Task: estimate the transition-state theory on rev-vdW-DF2//r2SCAN+rVV10 result for the reaction Si-H* + GaMe3 → Si-GaMe2* + CH4 (ligand exchange on a hydrogen-ended surface) on H-passivated Si(100)-(2×1), each dimer atom bonded to one H (1.18 nm² cell) (remark: not checked against measurements).
Answer: log10 k (s⁻¹) for barrier crossing from the adsorbed state, 300 °C 3.5 and log10 k (s⁻¹) for barrier crossing from the adsorbed state, 400 °C 4.8

Q: What does transition-state theory on rev-vdW-DF2//r2SCAN+rVV10 give for the etch step CH3F(g) → CH3 (on 3 Mo) + F (on 3 Mo) (CH3F breaking its C-F bond) on bare Mo(110) (1.12 nm² cell) (remark: not checked against measurements; its electronic state is in doubt)?
A: The log10 k (k in s⁻¹) at 25 °C, starting from the adsorbed state is 2.0, the log10 k (k in s⁻¹) at 250 °C, starting from the adsorbed state is 6.4 and the log10 k (k in s⁻¹) at 600 °C, starting from the adsorbed state is 8.9.

Task: estimate the transition-state theory on HSE06-D3(BJ)//r2SCAN+rVV10 with a CCSD(T) cluster correction result for the reaction H* + H* → H2(g) (recombinative desorption) at the two atoms of the upper terrace's last dimer (Ge-H and Ge-H) on stepped H-covered Si(001)-(2×1) with SB steps of the rebonded type (4.73 nm² cell) (remark: r2SCAN+rVV10 missed its lab check on barriers).
Answer: decadic logarithm of the kinetic constant for passing over the barrier, k in s⁻¹, at 400 °C -3.2, decadic logarithm of the kinetic constant for passing over the barrier, k in s⁻¹, at 600 °C 0.8, decadic logarithm of the kinetic constant for passing over the barrier, k in s⁻¹, at 800 °C 3.2 and decadic logarithm of the kinetic constant for passing over the barrier, k in s⁻¹, at 1000 °C 4.9

Q: What does transition-state theory on rev-vdW-DF2//r2SCAN+rVV10 give for the ligand transfer F* + Hacac → acac* + HF, which hands acac to a top Zr atom (originally bonded to 6 F) on ZrF4(-111) in the β phase (1.80 nm² cell) (remark: r2SCAN+rVV10 missed its lab check on barriers; a higher saddle may lie on the way; the barrier may be largely the molecule's release from another site; the products lie above the transition state)?
A: The log10 k (k in s⁻¹) at 150 °C, starting from the adsorbed state is 1.6, the log10 k (k in s⁻¹) at 250 °C, starting from the adsorbed state is 3.6 and the log10 k (k in s⁻¹) at 350 °C, starting from the adsorbed state is 5.0.

Q: What does transition-state theory on RPBE//r2SCAN+rVV10 give for the reaction H2O(g) → OH* + H* (dissociative adsorption; OH goes to the In rest atom and H to the In adatom) at an adatom and the nearest rest atom (bare In and bare In) on clean (2×2)-reconstructed InN(0001) with indium adatoms (1.30 nm² cell) (remark: r2SCAN+rVV10 missed its lab check on barriers)?
A: The log10 k (s⁻¹) for barrier crossing from the adsorbed state, 400 °C is 6.8, the log10 k (s⁻¹) for barrier crossing from the adsorbed state, 550 °C is 7.9 and the log10 k (s⁻¹) for barrier crossing from the adsorbed state, 700 °C is 8.6.

Task: estimate the transition-state theory on HSE06-D3(BJ)//r2SCAN+rVV10 result for the ligand transfer O* + MoF6 → O-MoF5* + F*, which hands F to a top Hf atom (originally bonded to 6 O) on bare monoclinic HfO2(-111) (1.31 nm² cell) (remark: not checked against measurements; a higher saddle may lie on the way).
Answer: log10 k (k in s⁻¹) at 150 °C, starting from the adsorbed state 10.5, log10 k (k in s⁻¹) at 250 °C, starting from the adsorbed state 11.0 and log10 k (k in s⁻¹) at 350 °C, starting from the adsorbed state 11.3

Task: estimate the transition-state theory on HSE06-D3(BJ)//r2SCAN+rVV10 result for the etch step *In + *PH + HCl(g) + H2O(g) → *In-Cl + *PH-H + H2O(g) (HCl splitting its H-Cl bond over In and PH, with H2O as the proton's relay) on InP(100)-(2×2), ending in P dimers with one H each (1.39 nm² cell) (remark: not checked against measurements; a lower path may exist).
Answer: log10 k (k in s⁻¹) at 25 °C, starting from the adsorbed state -1.8, log10 k (k in s⁻¹) at 250 °C, starting from the adsorbed state 4.2 and log10 k (k in s⁻¹) at 600 °C, starting from the adsorbed state 7.3

Q: What does transition-state theory on HSE06-D3(BJ)//r2SCAN+rVV10 give for the reaction H* + H* → H2(g) (recombinative desorption) at the two atoms of one dimer (Si-H and Si-H) on Si(001)-2x1:H containing one surface Sb atom, placed at the closest like site that is not a bonded neighbour of the reaction site (no H on Sb, 2.36 nm² cell) (remark: r2SCAN+rVV10 missed its lab check on barriers)?
A: The decadic logarithm of the kinetic constant for passing over the barrier, k in s⁻¹, at 400 °C is -5.9, the decadic logarithm of the kinetic constant for passing over the barrier, k in s⁻¹, at 600 °C is -1.4, the decadic logarithm of the kinetic constant for passing over the barrier, k in s⁻¹, at 800 °C is 1.3 and the decadic logarithm of the kinetic constant for passing over the barrier, k in s⁻¹, at 1000 °C is 3.3.

Q: What does transition-state theory on rev-vdW-DF2//r2SCAN+rVV10 give for the reaction O-H* + Si(nPr)Cl3 → O-Si(nPr)Cl2* + HCl (first ligand exchange) on OH-terminated α-Al2O3(0001) with a bridging-OH coverage of 15.3 per nm² (1.37 nm² cell) (remark: r2SCAN+rVV10 missed its lab check on barriers)?
A: The log10 k (s⁻¹) for barrier crossing from the adsorbed state, 100 °C is -3.2, the log10 k (s⁻¹) for barrier crossing from the adsorbed state, 200 °C is -0.1, the log10 k (s⁻¹) for barrier crossing from the adsorbed state, 300 °C is 1.9 and the log10 k (s⁻¹) for barrier crossing from the adsorbed state, 400 °C is 3.4.

Q: What does transition-state theory on HSE06-D3(BJ)//r2SCAN+rVV10 give for the reaction AsH2C(CH3)3(g) → AsHC(CH3)3* + H* (dissociative adsorption; AsHC(CH3)3 goes to the Al atom and H to the As atom) at two bonded surface atoms (bare Al and bare As) on bare AlAs(110) (1.36 nm² cell) (remark: r2SCAN+rVV10 missed its lab check on barriers)?
A: The log10 k (s⁻¹) for barrier crossing from the adsorbed state, 400 °C is 3.9, the log10 k (s⁻¹) for barrier crossing from the adsorbed state, 550 °C is 5.5 and the log10 k (s⁻¹) for barrier crossing from the adsorbed state, 700 °C is 6.7.

Task: estimate the transition-state theory on r2SCAN+rVV10 result for the reaction H* + H* → H2(g) (recombinative desorption) at an adatom and the nearest rest atom (N-H and Al-H) on H-covered AlN(0001)-2×2 with N adatoms (1.00 nm² cell) (remark: this method missed its lab check on barriers).
Answer: barrier-crossing rate constant at 1100 °C expressed as log10(k/s⁻¹) 2.8, barrier-crossing rate constant at 1350 °C expressed as log10(k/s⁻¹) 4.5 and barrier-crossing rate constant at 1600 °C expressed as log10(k/s⁻¹) 5.7

Q: What does transition-state theory on HSE06-D3(BJ)//r2SCAN+rVV10 give for the reaction O-H* + SiMeCl3 → O-SiMeCl2* + HCl (first ligand exchange) on (101) face of α-cristobalite (SiO2) bearing 4.9 single silanols (≡Si–OH) per square nanometre (1.63 nm² cell) (remark: r2SCAN+rVV10 missed its lab check on barriers)?
A: The log10 k for the surface reaction of the adsorbed reactant (k in s⁻¹, 300 °C) is 3.7 and the log10 k for the surface reaction of the adsorbed reactant (k in s⁻¹, 400 °C) is 4.9.

Task: estimate the transition-state theory on HSE06-D3(BJ)//r2SCAN+rVV10 result for the reaction H* + H* → H2(g) (recombinative desorption) at two neighbouring top atoms (C-H and C-H) on H-covered 4H-SiC(000-1) (0.98 nm² cell) (remark: r2SCAN+rVV10 missed its lab check on barriers; a spin crossing wasn't calculated).
Answer: decadic logarithm of the kinetic constant for passing over the barrier, k in s⁻¹, at 1100 °C -2.3, decadic logarithm of the kinetic constant for passing over the barrier, k in s⁻¹, at 1350 °C 0.3 and decadic logarithm of the kinetic constant for passing over the barrier, k in s⁻¹, at 1600 °C 2.2

Task: estimate the transition-state theory on ωB97M-V//r2SCAN+rVV10 result for the reaction O-H* + BCl3 → O-BCl2* + HCl (first ligand exchange) on Ge(100)-(2×1) with each dimer carrying OH on one atom and H on the other, OH always on the same side of the row (1.28 nm² cell) (remark: r2SCAN+rVV10 missed its lab check on barriers).
Answer: log10 k (s⁻¹) for barrier crossing from the adsorbed state, 100 °C 0.4, log10 k (s⁻¹) for barrier crossing from the adsorbed state, 200 °C 3.2, log10 k (s⁻¹) for barrier crossing from the adsorbed state, 300 °C 5.0 and log10 k (s⁻¹) for barrier crossing from the adsorbed state, 400 °C 6.3

Task: estimate the transition-state theory on ωB97M-V//r2SCAN+rVV10 result for the reaction Ga(CH3)2* + H* → GaCH3* + CH4(g) (elimination from an adsorbed fragment; the group's CH3 leaves with the other site's H) at two bonded surface atoms (Ga-H and N-Ga(CH3)2) on otherwise clean (10-10)-oriented GaN surface (1.32 nm² cell) (remark: not checked against measurements).
Answer: decadic logarithm of the kinetic constant for passing over the barrier, k in s⁻¹, at 700 °C -0.2, decadic logarithm of the kinetic constant for passing over the barrier, k in s⁻¹, at 900 °C 2.2 and decadic logarithm of the kinetic constant for passing over the barrier, k in s⁻¹, at 1100 °C 3.8

Q: What does transition-state theory on rev-vdW-DF2//r2SCAN+rVV10 give for the reaction SiH3CH3(g) → SiH2CH3* + H* (dissociative adsorption) at the two atoms of one dimer (bare Si and bare Si) on adsorbate-free Si(001)-2×1 with one Sn atom on the nearest crystallographically similar top site not bonded to the site (2.36 nm² cell) (remark: r2SCAN+rVV10 missed its lab check on barriers)?
A: The log10 k (s⁻¹) for barrier crossing from the adsorbed state, 800 °C is 10.2 and the log10 k (s⁻¹) for barrier crossing from the adsorbed state, 1000 °C is 10.5.

Task: estimate the transition-state theory on r2SCAN+rVV10 result for the reaction Te (adatom) + P (top layer) → Te (top layer) + P (adatom) (an adatom's exchange into the top layer) on bare GaP(110) (1.25 nm² cell) (remark: not checked against measurements; a lower path may exist).
Answer: decadic logarithm of the kinetic constant for passing over the barrier, k in s⁻¹, at 400 °C -1.5, decadic logarithm of the kinetic constant for passing over the barrier, k in s⁻¹, at 550 °C 1.1 and decadic logarithm of the kinetic constant for passing over the barrier, k in s⁻¹, at 700 °C 3.0

Task: estimate the transition-state theory on r2SCAN+rVV10 result for the etch step *Ti + *OH + HCl(g) → *Ti-Cl + H2O(g) (HCl turning OH into H2O, with its Cl going to Ti; once the site has reacted with 1 HCl) on SrTiO3(001) (tetragonal phase, TiO2 termination, no adsorbates) (1.21 nm² cell) (remark: not checked against measurements; a barrierless path may exist; the barrier may be largely the molecule's release from another site; the products lie above the transition state).
Answer: log10 k (k in s⁻¹) at 25 °C, starting from the adsorbed state 5.7, log10 k (k in s⁻¹) at 250 °C, starting from the adsorbed state 8.9 and log10 k (k in s⁻¹) at 600 °C, starting from the adsorbed state 10.6

Q: What does transition-state theory on rev-vdW-DF2//r2SCAN+rVV10 give for the reaction Bi (adatom) + As (top layer) → Bi (top layer) + As (adatom) (an adatom's exchange into the top layer) on bare GaAs(110) (1.35 nm² cell) (remark: not checked against measurements; a lower path may exist)?
A: The decadic logarithm of the kinetic constant for passing over the barrier, k in s⁻¹, at 400 °C is 2.2, the decadic logarithm of the kinetic constant for passing over the barrier, k in s⁻¹, at 550 °C is 4.1 and the decadic logarithm of the kinetic constant for passing over the barrier, k in s⁻¹, at 700 °C is 5.3.

Task: estimate the transition-state theory on HSE06-D3(BJ)//r2SCAN+rVV10 result for the ligand transfer F* + HCOOH → HCOO* + HF, which hands HCOO to the added Al atom (originally bonded to 5 F) on defective α-AlF3(01-12) surface with one AlF3 added as an ad-unit (1.92 nm² cell) (remark: r2SCAN+rVV10 missed its lab check on barriers; a higher saddle may lie on the way; a lower path may exist; the barrier may be largely the molecule's release from another site; the products lie above the transition state).
Answer: log10 k (k in s⁻¹) at 150 °C, starting from the adsorbed state -11.1, log10 k (k in s⁻¹) at 250 °C, starting from the adsorbed state -6.3 and log10 k (k in s⁻¹) at 350 °C, starting from the adsorbed state -3.1

Q: What does transition-state theory on HSE06-D3(BJ)//r2SCAN+rVV10 give for the reaction O-Zr(NMe2)3* + O3 → O-Zr(NMe2)2(NMeCH2-OOOH)* (oxidant's insertion; following O-H* + Zr(NMe2)4 → O-Zr(NMe2)3* + HNMe2; the grafted Zr is bonded to two O of the surface) on monoclinic ZrO2(-111) with a bridging hydroxyl coverage of 4.5 OH/nm² (1.33 nm² cell) (remark: not checked against measurements; a higher saddle may lie on the way; a lower path may exist; an electron probably moves on adsorption; one determinant describes ozone poorly; the surface has already gained unpaired spins)?
A: The log10 k (s⁻¹) for barrier crossing from the adsorbed state, 100 °C is -1.0, the log10 k (s⁻¹) for barrier crossing from the adsorbed state, 200 °C is 2.1, the log10 k (s⁻¹) for barrier crossing from the adsorbed state, 300 °C is 4.2 and the log10 k (s⁻¹) for barrier crossing from the adsorbed state, 400 °C is 5.7.

Q: What does transition-state theory on HSE06-D3(BJ)//r2SCAN+rVV10 give for the reaction O-H* + AlMe3 → O-AlMe2* + CH4 (first ligand exchange) on OH-terminated anatase TiO2(001) with 4.7 terminal OH groups per nm² (1.28 nm² cell) (remark: r2SCAN+rVV10 missed its lab check on barriers)?
A: The log10 k (s⁻¹) for barrier crossing from the adsorbed state, 100 °C is 8.3, the log10 k (s⁻¹) for barrier crossing from the adsorbed state, 200 °C is 9.2, the log10 k (s⁻¹) for barrier crossing from the adsorbed state, 300 °C is 9.8 and the log10 k (s⁻¹) for barrier crossing from the adsorbed state, 400 °C is 10.2.

Q: What does transition-state theory on RPBE//r2SCAN+rVV10 give for the etch step *WCl3 + *Cl → WCl4(g) (the W is an adatom, and takes Cl from the terrace) on W(110) with 5.3 Cl/nm² on the terrace (1.13 nm² cell) (remark: not checked against measurements; the products lie above the transition state)?
A: The lg k from the beginning of the path, k in s⁻¹, at 25 °C is 0.0, the lg k from the beginning of the path, k in s⁻¹, at 250 °C is 5.4 and the lg k from the beginning of the path, k in s⁻¹, at 600 °C is 8.2.